First-principles data

r2SCAN meta-GGA gives La2Ir2Al [Immm, #71] a shear modulus of 25.2 GPa, a Young's modulus of 69.9 GPa, a Poisson ratio of 0.39, a density of 10.2 g/cm³, a hydrostatic bulk modulus of 104 GPa and a universal anisotropy index of 1.3. r2SCAN meta-GGA gives YRh2Si2 [I4/mmm, #139] a mean Bader basin volume (Y) of 14.6 Å³, a mean Bader basin volume (Rh) of 19.0 Å³ and a mean Bader basin volume (Si) of 14.3 Å³. r2SCAN+rVV10 predicts that NdNpO2I2 [P4mm] has an electron density of states mass of 4.3 m_e, an effective density of conduction states at 300 K of 2.2e+20 per cm³, a distance to the next conduction band of its spin of 0.10 eV, a hole mass of 23 m_e, a hole density of states mass of 17 m_e and an effective density of valence states at 300 K of 1.8e+21 per cm³. r2SCAN meta-GGA predicts that Nb7Au [P4/mmm, #123] has a shear modulus of 47.6 GPa, a Young's modulus of 131 GPa, a Poisson ratio of 0.38, a density of 9.82 g/cm³, a hydrostatic bulk modulus of 182 GPa and a universal anisotropy index of 0.24.